According to PET-OMat-S (machine-learned potential), IrNi₅ (010) (Amm2) (6.4 Å thin film) has a specific surface energy of 2.4 J m⁻².

At the SevenNet-0 (machine-learned potential) level, SnPtO₄ (100) (Cmmm) (6.5 Å thin film) shows a specific surface energy of 0.8 J m⁻².

At the vdW-DF-cx level, Mg₄Zn₃ (0001) (P6₃/m) (11.5 Å thin film) (remark: doubtful: it includes the strain energy of another functional's geometry) shows a specific surface energy of 0.8 J m⁻².

At the GGA-PBEsol level, D019 WIr₃ (101̄1) (P6₃/mmc) (16.1 Å thin film) shows a specific surface energy of 3.7 J m⁻².

At the PET-OMat-S (machine-learned potential) level, the (11-20) surface of NiPt (P3m1) (5.3 Å film) shows a specific surface energy of 2.2 J m⁻².

At the r2SCAN+D4+SOC level, Zn₅Se₂Te₃ (100) (Imm2) (6.3 Å thin film) (remark: doubtful: it includes the strain energy of another functional's geometry) shows a specific surface energy of 0.4 J m⁻².

At the r2SCAN meta-GGA level, ScPdSi (001) (Pnma) (7.5 Å thin film) shows a specific surface energy of 1.9 J m⁻².

According to vdW-DF-C09, SrAg₅In (100) (I4̄m2) (3.6 Å thin film) (remark: doubtful: it includes the strain energy of another functional's geometry) has a specific surface energy of 1.2 J m⁻².

At the r2SCAN meta-GGA level, MnFe₂Ni₃ (100) (P4/nmm) (10.4 Å thin film) shows a specific surface energy of 2.2 J m⁻².

At the GGA-PBEsol level, Ta₂W₂C₃Si (010) (C2/m) (4.6 Å thin film) shows a specific surface energy of 2.8 J m⁻².

According to GGA-PBEsol, In₄GaP₄As (100) (I4̄m2) (4.1 Å thin film) has a specific surface energy of 0.6 J m⁻².

According to r2SCAN meta-GGA, TiRu₃Al₂ (010) (Cmmm) (19.0 Å thin film) has a specific surface energy of 2.3 J m⁻².

At the GGA-PBEsol level, the (100) surface of SrPdMnGe2 (I-4m2) (8.5 Å film) shows a specific surface energy of 1.2 J m⁻².

At the EAM (force field) level, TiWCu (100) (P4/nmm) (6.3 Å thin film) shows a specific surface energy of 2.1 J m⁻².

According to vdW-DF3-opt2, the (001) surface of Pd2Te (I4/mmm) (4.1 Å film) has a specific surface energy of 1.4 J m⁻².

According to r2SCAN meta-GGA, the (100) surface of Sc2SbS (Pnma) (9.9 Å film) has a specific surface energy of 1.3 J m⁻².